Computed values

compound	symmetry	case	functional	remark	result
monoclinic TaPbF₇	P2₁/m, No. 11	-	r2SCAN	-	rms displacement at 298 K (F, a) 0.135 Å; rms displacement at 298 K (F, b) 0.151 Å; rms displacement at 298 K (F, c) 0.148 Å
MgAl2Si2	P-3m1	-	r²SCAN + SOC	The undoped crystal's own electrons and holes change the coefficient by 10 μV/K or more up to 10²¹ per cm³ at 300 K, up to 10²¹ at 600 K and up to 10²¹ at 900 K, and the second set's often at heavier doping and lower temperature too. Those values, of which some even have their sign reversed, hang on the overlap, and on giving electrons and holes the same relaxation time. r2SCAN can close a real gap. HSE06 gives these bands no gap	undoped conductivity over relaxation time (a, 300 K) 66 ×10¹⁸ per Ω m s; undoped conductivity over relaxation time (a, 600 K) 74 ×10¹⁸ per Ω m s; undoped conductivity over relaxation time (a, 900 K) 86 ×10¹⁸ per Ω m s; undoped conductivity over relaxation time (c, 300 K) 76 ×10¹⁸ per Ω m s; undoped conductivity over relaxation time (c, 600 K) 80 ×10¹⁸ per Ω m s; undoped conductivity over relaxation time (c, 900 K) 84 ×10¹⁸ per Ω m s
monoclinic SnS₂O₆F₂	P2₁/c, No. 14	-	r²SCAN+rVV10	-	vibrational free energy (50 K) 86 meV/atom; vibrational free energy (100 K) 83 meV/atom; vibrational free energy (200 K) 70 meV/atom; vibrational free energy (298 K) 49 meV/atom; vibrational free energy (600 K) -45 meV/atom; vibrational free energy (1000 K) -222 meV/atom
sodalite-type WAl₆Sr₄O₁₆	I4̄3m, No. 217	electrons in the conduction band	r²SCAN + SOC	-	highest power factor over relaxation time (300 K) 3.0 ×10¹⁰ W/(m K² s); highest power factor over relaxation time (600 K) 8.3 ×10¹⁰ W/(m K² s); highest power factor over relaxation time (900 K) 13 ×10¹⁰ W/(m K² s)
orthorhombic PdLa	Cmcm, No. 63	-	r2SCAN	-	electron phonon coupling lambda 0.46; three lowest branches share of lambda 49 %; superconducting temperature 0.38 K; superconducting temperature anisotropic 0.40 K; superconducting temperature by McMillan's formula 0.44 K; superconducting temperature by Allen and Dynes formula 0.45 K
monoclinic La₂OS₂	P2₁/c, No. 14	electrons in the conduction band	r²SCAN + SOC	-	Seebeck coefficient at 900 K (doping 1e+18 per cm³) -768 μV/K; Seebeck coefficient at 900 K (doping 1e+19 per cm³) -570 μV/K; Seebeck coefficient at 900 K (doping 1e+20 per cm³) -371 μV/K; Seebeck coefficient at 900 K (doping 1e+21 per cm³) -172 μV/K
orthorhombic Cd₂MgO₃	Cmc2₁, No. 36	-	r²SCAN + SOC	The undoped crystal's own electrons and holes change the coefficient by 10 μV/K or more up to 10¹⁸ per cm³ at 900 K, and the second set's often at heavier doping and lower temperature too. Those values hang on the gap, and on giving electrons and holes the same relaxation time. r2SCAN usually makes a gap too narrow. HSE06 gives these bands a gap of 2.27 eV	undoped conductivity over relaxation time (900 K) 0.0045 ×10¹⁸ per Ω m s
brownmillerite Al₂Ca₂O₅	-	calculated at 600 K	r2SCAN	-	cubic forces at classical thermal displacements percent of harmonic 20; four phonon percent of heat carrying phonons scattering 17; tunnelling percent of conductivity 36